compound, space group, system, method, remark, result
monoclinic Pd5Co2Fe, Pm, -, DFT-PBEsol, -, computed band gap 0.00 eV
Cu, -, "(0001) slab, roughly 10 Å in thickness, outermost Cu sites occupied by Au", DFT (LDA), -, density of states within about 0.2 eV of the Fermi level 0.306 states/eV per atom
CdNiO2, -, sheet, PET-OMat-S (machine-learned potential), doubtful: the cell and its end members may not have kept one structure, energy of mixing from NiO and CdO as such sheets 143.1 meV/atom
C11b WSi2, -, "Al at the Si position (AlSi), 1 out of 18", revPBE, doubtful, density of states within about 0.4 eV of the Fermi level 0.171 states/eV per atom